Within binary-encounter-Bethe (BEB) theory on G0W0 levels//ωB97X-D3(BJ), gaseous PdI (name: palladium monoiodide) (remark: not checked against measurements) is found to have an electron-impact total ionization cross section (TICS) at 10 eV of 0.572 Å², an electron-impact total ionization cross section (TICS) at 12 eV of 1.93 Å², an electron-impact total ionization cross section (TICS) at 15 eV of 4.19 Å², an electron-impact total ionization cross section (TICS) at 20 eV of 6.98 Å², an electron-impact total ionization cross section (TICS) at 30 eV of 10.3 Å² and an electron-impact total ionization cross section (TICS) at 50 eV of 12.3 Å².
Within binary-encounter-Bethe (BEB) theory on G0W0 levels//ωB97X-D3(BJ), gaseous YI2(OH) (name: hydroxodiiodoyttrium) (remark: not checked against measurements) is found to have an electron-impact total ionization cross section (TICS) at 10 eV of 0.167 Å², an electron-impact total ionization cross section (TICS) at 12 eV of 2.41 Å², an electron-impact total ionization cross section (TICS) at 15 eV of 5.96 Å², an electron-impact total ionization cross section (TICS) at 20 eV of 10.3 Å², an electron-impact total ionization cross section (TICS) at 30 eV of 15.1 Å² and an electron-impact total ionization cross section (TICS) at 50 eV of 17.8 Å².
Within binary-encounter-Bethe (BEB) theory on Hartree-Fock orbitals with an ωB97M-V threshold, gaseous PdOBr (name: bromooxopalladium) (remark: not checked against measurements; its ionization threshold is unsure) is found to have an electron-impact total ionization cross section (TICS) at 10 eV of 0.0163 Å².
Within binary-encounter-Bethe (BEB) theory on G0W0 levels//ωB97X-D3(BJ), gaseous Mo(NtBu)Cl (name: (tert-butylimido)chloromolybdenum) (remark: not checked against measurements) is found to have an electron-impact total ionization cross section (TICS) at 10 eV of 0.358 Å², an electron-impact total ionization cross section (TICS) at 12 eV of 1.37 Å², an electron-impact total ionization cross section (TICS) at 15 eV of 4.15 Å², an electron-impact total ionization cross section (TICS) at 20 eV of 9.41 Å², an electron-impact total ionization cross section (TICS) at 30 eV of 16.5 Å² and an electron-impact total ionization cross section (TICS) at 50 eV of 21.9 Å².